Crystal & Symmetry & System & Functional & Remark & Result \\
\hline
Ti₃NbAl₂ intermetallic & P3̄m1, #164 & - & PET-MAD-S 1.6 (machine-learned potential) & - & lowest ω_opt(Γ) (< 0 if imaginary) 140.5 cm-1 \\
francium lanthanum sulfide (FrLaS₂) & P6₃/mmc, #194 & - & PBEsol & - & mh* (harmonic average over directions) 0.859 m0; G_VRH 20.60 GPa; Young's modulus (Voigt–Reuss–Hill average) 52.78 GPa; C11 69.54 GPa; C12 27.24 GPa \\
CaSc₂Au₃ intermetallic & P4/mmm, #123 & in the CaY₂Au₃ lattice & WC & - & D(E) averaged from about 0.2 eV below to about 0.2 eV above EF 0.778 states/eV per atom \\
Ra2SrCaBr8 & C2/m & +3% uniaxial strain along [010], other dimensions held & PBEsol & without LO-TO splitting & highest optical phonon frequency at Γ 151 cm-1 \\
TiCuZnIn intermetallic & Pmmm, #47 & - & HSE06 & doubtful: it relaxed to a cell whose proportions differ from the given one's by over 8% & V/N 16.3 Å^3/atom \\
Sc₂SiTe & R3̄m, #166 & ε_biax = +1% in the (101̄0) plane & PBEsol & - & V/N 22.4 Å^3/atom \\
Ti₄RhCu intermetallic & Cmmm, #65 & - & OFR2 & doubtful: it includes the strain energy of another functional's geometry & heat of formation -0.36 eV/atom \\
La₃Au₃Bi₂SbH₃ & R3, #146 & - & r²SCAN & - & heat of formation -0.76 eV/atom \\
MgAl2Ge2 & P-3m1 & - & r²SCAN+rVV10 & - & V/N 19.4 Å^3/atom \\
zirconium oxide (Zr₃O) & R3̄c, #167 & in the Zr₃N lattice & PBEsol & - & D(E) averaged from about 0.2 eV below to about 0.2 eV above EF 0.445 states/eV per atom \\
InGa2P3 & Cmc21 & +2.4% biaxial strain in the (100) plane & r²SCAN & - & longest P bond length in the first coordination shell 2.595 Å; out-of-plane strain normal to (100) -1.229 % \\
gold gallium selenide (AuGaSe₂) & I4̄2d, #122 & - & PBEsol & without LO-TO splitting & highest optical phonon frequency at Γ 233 cm-1 \\
CdSiN₂ & I4̄2d, #122 & - & vdW-DF & - & V/N 12.5 Å^3/atom \\
vanadium sulfide (V₂S₅) & C2/c, #15 & in the Ta₂S₅ lattice & HSE06 & - & computed electronic band gap 0.00 eV \\
copper scandium oxide (CuSc₂O) & R3m, #160 & ε_biax = +3% in the (0001) plane & r²SCAN & - & cell parameter a 3.262 Å; length of lattice vector c 19.63 Å; crystallographic density Dx 4.667 g/cc; average nearest-neighbor distance 2.386 Å; shortest Sc–X distance (X in the first shell) 2.249 Å; longest Sc bond length in the first coordination shell 2.337 Å \\
CuAg2C3N3S3 & Cm & +2.4% biaxial strain in the (001) plane & LDA & - & V/N 19.7 Å^3/atom \\
KNa₅H₄F₂ & Cmmm, #65 & - & AM05 & doubtful: it includes the strain energy of another functional's geometry & mixing energy relative to K₃H₂F and Na₃H₂F in the I4/mmm structure 23.13 meV atom⁻¹ \\
gallium aluminum arsenide (Ga₃AlAs₄) & P3m1, #156 & - & PBEsol & - & heat of formation -0.33 eV/atom \\
YSc3C2S2 & P3m1 & - & PBEsol & - & heat of formation -1.37 eV/atom \\
Ag₄InSn intermetallic & Amm2, #38 & - & r²SCAN & - & V/N 19.3 Å^3/atom \\
Ga₃AlN₃As & R3m, #160 & - & optB88-vdW & doubtful: it includes the strain energy of another functional's geometry & heat of formation -0.45 eV/atom \\
sodium yttrium silver selenide (NaY₂AgSe₄) & P2/m, #10 & [010] axis strained uniaxially by -2% & r²SCAN & - & strain energy 2.695 meV atom⁻¹; uniaxial tensile stress (negative in compression) -1.747 GPa \\
Ti3Sn & Cmcm & - & PBEsol & - & lowest ω_opt(Γ) (< 0 if imaginary) 89.08 cm-1 \\
YLuPAsO8 & I-4m2 & - & PBEsol & - & me* 0.55 m0 \\